{"compound": "rhombohedral H2 Na1 Pd1", "space_group": "R-3m", "method": "r²SCAN", "theoretical density [g/cc]": 4.83, "formation energy with respect to competing phases [meV/atom]": 210, "atomization energy per atom [eV/atom]": 2.55, "D(E_F) [per eV per atom]": 0.11}
{"compound": "rhombohedral Cu1 Ge2 Li1 Te3", "space_group": "R3m", "method": "PBE", "theoretical density [g/cc]": 5.80, "formation energy with respect to competing phases [meV/atom]": 71, "atomization energy per atom [eV/atom]": 3.06}
{"compound": "CoF2", "space_group": "Fm-3m", "method": "r2SCAN+U", "theoretical density [g/cc]": 5.21, "formation energy with respect to competing phases [meV/atom]": 36, "expt.": "CoF2 (tetragonal, P42/mnm): density 4.46 g/cm³"}
{"compound": "cubic Ca1 Ga1 Pd2", "space_group": "Fm-3m", "method": "PBEsol", "theoretical density [g/cc]": 7.91, "D(E_F) [per eV per atom]": 0.52}
{"compound": "orthorhombic Na3 O1 P1 S3", "space_group": "Cmc21", "method": "r2SCAN+rVV10", "theoretical density [g/cc]": 2.22, "formation energy with respect to competing phases [meV/atom]": -7, "atomization energy per atom [eV/atom]": 3.79}
{"compound": "trigonal Br1 Ga1", "space_group": "P-3m1", "method": "r2SCAN+rVV10", "theoretical density [g/cc]": 4.31, "atomization energy per atom [eV/atom]": 2.71, "D(E_F) [per eV per atom]": 0.181}
{"compound": "hexagonal Hg1 K1 P1", "space_group": "P63/mmc", "method": "r2SCAN+rVV10", "theoretical density [g/cc]": 5.56, "formation energy with respect to competing phases [meV/atom]": 34, "atomization energy per atom [eV/atom]": 2.12, "D(E_F) [per eV per atom]": 0.02}
{"compound": "trigonal B3 C3 Lu5 O18", "space_group": "P3", "method": "r²SCAN", "theoretical density [g/cc]": 5.62, "formation energy with respect to competing phases [meV/atom]": 41, "atomization energy per atom [eV/atom]": 6.77}